## wurtzite AlN (P63mc), Al on N's site, charge +3, spin 1/2, about C1 symmetry, nucleus: Al with 3 N at 1.83 to 1.87 Å and 1 Al at 2.54 Å, 2.54 Å from the atom with the most spin
HSE06 results
remark: this charge is never the stable one
quadrupole coupling constant CQ(²⁷Al): 14.4 MHz
asymmetry parameter of the electric-field-gradient (EFG) tensor: 0.31
Voronoi spin population of the atom: 0.104 electrons
s-projected spin magnetization within the atom's PAW sphere: 0.011 electrons
spin-up minus spin-down p occupation in the atom's PAW sphere: 0.027 electrons
integrated d spin density inside the atomic PAW sphere: 0.008 electrons

## alpha-Al2O3, silicon on the aluminum site, charge 0, spin 1/2, about C3 symmetry, nucleus: Al with 6 O at 1.84 to 1.98 Å, 3.37 Å from the atom with the most spin, mean of 3 alike
HSE06 results
remark: this charge is never the stable one
quadrupole coupling constant CQ(²⁷Al): 2.64 MHz
asymmetry parameter of the electric-field-gradient (EFG) tensor: 0.19
Voronoi spin population of the atom: 0.004 electrons
s-projected spin magnetization within the atom's PAW sphere: 0.001 electrons
spin-up minus spin-down p occupation in the atom's PAW sphere: 0.001 electrons
integrated d spin density inside the atomic PAW sphere: 0.001 electrons